Calculated properties

Q: What does PET-OMAD-S+D3(BJ) (machine-learned potential) give for MgAl<sub>2</sub>GeO<sub>6</sub> (P-3m1)?
A: The V/N is 10.5 A^3/atom.

Q: What does DFT-LDA give for Al2SeSCl2 (Pm) (-1.2% uniaxial strain along [010])?
A: The conduction-band effective mass is 0.46 m₀.

Q: What does PBEsol+DMFT give for Fe<sub>5</sub>CoRh<sub>2</sub> (I4/mmm) (biaxial ε<sub>∥</sub> = -0.75%, (001) plane)?
A: The largest screened d-shell local moment in the paramagnetic phase is 2.474 Bohr magnetons and the maximum short-time (τ = 0) d-shell moment is 2.725 Bohr magnetons.

Task: estimate the r2SCAN+D3(BJ) result for CuSnBi (R-3m).
Answer: V/N 23.9 A^3/atom

Task: estimate the rev-vdW-DF2 result for Cu<sub>2</sub>Se<sub>3</sub> (Cmcm) (biaxial ε<sub>∥</sub> = +2.4%, (010) plane).
Answer: V/N 21.5 A^3/atom

Q: What does HSE06 hybrid DFT give for RbKAgP (P2<sub>1</sub>/m)?
A: The heat of formation is -0.35 eV/atom.

Task: estimate the r2SCAN meta-GGA result for AlBiSe (Pnma).
Answer: reciprocal of the direction-averaged inverse hole effective mass 0.276 m₀ and median of the optical transition energies 3.931 eV

Task: estimate the DFT-LDA result for Pb2SnSiAs4 (I-4).
Answer: computed minimum direct band gap 0.443 eV